First-principles data

Within rev-vdW-DF2, PtTaS$_{3}$Se [No. 6] is found to have a density of states within about 0.4 eV of the Fermi level of 0.396 states/eV per atom.